Computed values

Calculations on cubic Rb2PbNiBr6 in Fm-3m with r2SCAN+U+rVV10 yield a magnetic moment per atom of 0.00 μ_B/atom.